* OsRuB2 (space group P-6m2), element: Ru: PBEsol, harmonic PBEsol rms displacement of Ru along one axis at 298 K 0.043 Å